Computed values

r2SCAN run on HoPdGa2 [Cmcm] finished: ε′(633 nm) = -1.8, optical dielectric constant (imaginary part, 633 nm) = 18
r2SCAN run on Ba2Zn5In [Cmcm, orthorhombic] finished: ε′(633 nm) = -8.6, optical dielectric constant (imaginary part, 633 nm) = 11
r2SCAN run on Ba5Rh3 [P6_3/mcm, hexagonal] finished: ε′(633 nm) = 0.26, optical dielectric constant (imaginary part, 633 nm) = 17
r2SCAN+rVV10 run on Ca3Bi4 [Cmcm, orthorhombic] finished: ε′(633 nm) = 5.1, optical dielectric constant (imaginary part, 633 nm) = 18
r2SCAN run on YRh3Si7 [R-3c, rhombohedral] finished: ε′(633 nm) = 16, optical dielectric constant (imaginary part, 633 nm) = 18
r2SCAN run on CoIr3 [Imm2, orthorhombic] finished: ε′(633 nm) = -7.5, optical dielectric constant (imaginary part, 633 nm) = 42
r2SCAN run on LaAl [Pbcm, orthorhombic] finished: ε′(633 nm) = -3.7, optical dielectric constant (imaginary part, 633 nm) = 27
r2SCAN+rVV10 run on La4Au3Sb8 [P-4m2, tetragonal] finished: ε′(633 nm) = 7.3, optical dielectric constant (imaginary part, 633 nm) = 17
r2SCAN run on La2Ag2GeSi [P-6m2, hexagonal] finished: ε′(633 nm) = 0.22, optical dielectric constant (imaginary part, 633 nm) = 16
r2SCAN run on SrAu2Si2 [I4/mmm, tetragonal] finished: ε′(633 nm) = -9.1, optical dielectric constant (imaginary part, 633 nm) = 9.5
r2SCAN+rVV10 run on Y8Sn3AsTe4 [R-3m, rhombohedral] finished: ε′(633 nm) = 6.1, optical dielectric constant (imaginary part, 633 nm) = 11
r2SCAN run on BaRhCuZn [R3m] finished: ε′(633 nm) = -2.1, optical dielectric constant (imaginary part, 633 nm) = 15